DFT results

Within r2SCAN, interstitial Ir diffusion in zirconium (space group P6_3/mmc) (remark: this method missed its lab check; a lower path may be missing) is found to have a highest saddle-point energy relative to the substitutional solute of 1.07 eV.

Li migration by the interstitial mechanism in W (space group Pm-3n) was studied in r2SCAN (remark: this method missed its lab check), where its highest saddle-point energy relative to the substitutional solute equals 3.57 eV.

Cr migration by the interstitial mechanism in Hf (space group P63/mmc) was studied in RPBE on r2SCAN geometries (remark: the same calculation in r2SCAN missed its lab check), where its highest saddle-point energy relative to the substitutional solute equals 1.80 eV.

Interstitial Pd diffusion in titanium (space group P6_3/mmc) was studied in PBEsol on r2SCAN geometries (remark: the same calculation in r2SCAN missed its lab check; a lower path may be missing), where its highest saddle-point energy relative to the substitutional solute equals 2.46 eV.